SnNaP [P63mc, no. 186], +1% biaxial strain in the (10-10) plane by AM05 → electron effective mass 0.27 mₑ